DFT results

Mg/Hf co-doped rocksalt AlN with 4.17% Mg and 4.17% Hf on the cation sites (zero pressure, one Al44Mg2Hf2N48 SQS) was studied in DFT (PBEsol) (remark: not checked against measurements), where its lattice constant a equals 4.087 Å.
Within r2SCAN+rVV10, the (11-20) 180° domain wall in wurtzite Al0.917Sc0.083N ((11-20) armchair IDB, one 240-site random-alloy cell) is found to have a lattice constant a (of a single domain) of 3.140 Å and a lattice constant c (of a single domain) of 4.995 Å.
wurtzite AlN co-doped with Ga (16.7% of cation sites) and La (16.7% of cation sites) (zero pressure, one Al32Ga8La8N48 SQS) was studied in DFT-LDA (remark: not checked against measurements), where its lattice constant a equals 3.233 Å and its lattice constant c equals 5.172 Å.
wurtzite AlN co-doped with Ca (12.5% of cation sites) and Hf (12.5% of cation sites) (zero pressure, one Al36Ca6Hf6N48 SQS) was studied in hybrid DFT (HSE06) (remark: not checked against measurements), where its lattice constant a equals 3.261 Å and its lattice constant c equals 5.075 Å.
wz-Ga0.75Sc0.25N with a cation-site Al concentration of 8.33% (zero pressure, one Ga32Sc12Al4N48 SQS) was studied in hybrid DFT (HSE06) (remark: not checked against measurements), where its lattice constant a equals 3.267 Å and its lattice constant c equals 5.179 Å.
Within DFT (r2SCAN), wurtzite AlN with Zn on 16.7% of the cation sites and Ti on 16.7% of the cation sites (stress-free, one quasi-random Al32Zn8Ti8N48 cell) (remark: not checked against measurements) is found to have a lattice constant a of 3.168 Å and a lattice constant c of 5.039 Å.
wurtzite AlN with B on 8.33% of the cation sites (stress-free, one quasi-random Al44B4N48 cell) was studied in DFT-LDA (remark: not checked against measurements), where its lattice constant a equals 3.046 Å and its lattice constant c equals 4.876 Å.
Er-substituted GaN in the layered hexagonal phase, kept flat, with Er at 16.7% cation-site occupancy (zero pressure, one Ga40Er8N48 SQS) was studied in DFT (r2SCAN) (remark: not checked against measurements), where its lattice constant a equals 3.416 Å and its lattice constant c equals 4.766 Å.
Within DFT (PBEsol), wz-AlN with a cation-site Y concentration of 33.3% ((0001) thin film under 0% biaxial strain, one quasirandom Al32Y16N48 supercell) (remark: not checked against measurements) is found to have a lattice constant a of 3.350 Å and a lattice constant c of 5.151 Å.
Hf0.5Zr0.5O2 (polar orthorhombic Pca2₁) doped with Mg on 3.12% of the cation sublattice and charge-balanced by vacancies on 1.56% of O sites ((111) thin film under +3% biaxial strain, one quasirandom Zr16Hf15MgO63 supercell) was studied in DFT-LDA (remark: not checked against measurements), where its lattice constant a equals 5.247 Å, its lattice constant b equals 5.063 Å and its lattice constant c equals 5.065 Å.
Within r2SCAN+rVV10, LaAlO3 perovskite (film orientation: (001), biaxial strain: -3%, SG: I4/mcm, axes: pseudocubic, a ≤ b) (remark: not checked against measurements) is found to have a lattice constant a of 3.667 Å, a lattice constant b of 3.667 Å, a lattice constant c of 3.884 Å, a volume per formula unit of 52.24 Å³ and a mean bond angle at the anions that join octahedra of 171.3 degrees.
Within DFT-LDA, ZrO2 (polar orthorhombic Pca2₁) doped with La on 6.25% of the cation sublattice and charge-balanced by vacancies on 1.56% of O sites ((111) thin film under -1% biaxial strain, one quasirandom Zr30La2O63 supercell) (remark: not checked against measurements) is found to have a lattice constant a of 5.213 Å, a lattice constant b of 5.024 Å and a lattice constant c of 5.069 Å.
rock salt Ga0.75Sc0.25N with Y on 4.17% of the cation sites (stress-free, one quasi-random Ga34Sc12Y2N48 cell) was studied in r2SCAN+rVV10 (remark: not checked against measurements), where its lattice constant a equals 4.324 Å.
layered hexagonal (held flat) Al0.75Sc0.25N with Ca on 2.08% of the cation sites and Hf on 2.08% of the cation sites (stress-free, one quasi-random Al34Sc12HfCaN48 cell) was studied in DFT (PBEsol) (remark: not checked against measurements), where its lattice constant a equals 3.423 Å and its lattice constant c equals 4.273 Å.
zinc blende AlN with Zn on 25% of the cation sites and W on 8.33% of the cation sites (stress-free, one quasi-random Al32Zn12W4N48 cell) was studied in DFT (r2SCAN) (remark: not checked against measurements), where its lattice constant a equals 4.461 Å.
Y-substituted Al0.75Sc0.25N in the layered hexagonal phase, kept flat, with Y at 16.7% cation-site occupancy (lattice-matched in plane to wurtzite (0001), biaxially strained by +2%, one SQS supercell (Al28Sc12Y8N48)) was studied in DFT (r2SCAN) (remark: not checked against measurements), where its lattice constant a equals 3.421 Å and its lattice constant c equals 4.571 Å.